Crystal; Symmetry; Method; Remark; Result
ordered InP0.25As0.5Sb0.25; #6; MACE-MPA-0 (machine-learned potential); without LO-TO splitting; top optical phonon 281 cm-1
CoGdGe; #62; PBE+U; -; "lattice constant a 7.056 Å; lattice constant b 4.306 Å; lattice constant c 7.103 Å"
BiCuNCl; #160; WC; doubtful: the gap is so narrow that the bands may be inverted; hole mass (harmonic mean over directions) 0.811 m_e
Zn3CaO4; #6; MACE-MPA-0 (machine-learned potential); without LO-TO splitting; top optical phonon 516 cm-1